{"compound": "β-trisilicon tetranitride", "space_group": "No. 176", "system": "As atom occupying a Si lattice site, in the q = +1 charge state", "method": "DFT (PBEsol)", "As–N distance to the 4 nearest N neighbors [Å]": 1.79, "As–N stretching force constant for the 4 nearest N neighbors [eV/Å²]": 17.7}
{"compound": "HfSiO4 on (001)-oriented Si", "system": "mean line of the regular Si atoms inside the amorphous HfSiO4 in a stack", "method": "PBEsol on HSE06 geometries", "remark": "one small model of the interface; the frozen core made Si's shifts 12% too large in test molecules", "standard deviation of the initial-state Si 2p core-level shift across atoms [eV]": 0.26}